Calculated properties

compound & case & functional & remark & E(+2/+1) − E$_{V}$, with E$_{V}$ of amorphous In$_{2}$O$_{3}$ [eV] \\
\hline
interstitial O near the interface of amorphous HfO2 on amorphous In2O3 & 0.0 Å into the amorphous HfO2 from interface 1, bonded to 1 Hf + 2 O at charge +2, bonded to 2 Hf + 1 In at charge -2 & TASK & one site in one model; one charge is only metastable; not converged with the cell's size; the same calculation in HSE06 missed its lab check & -0.23 \\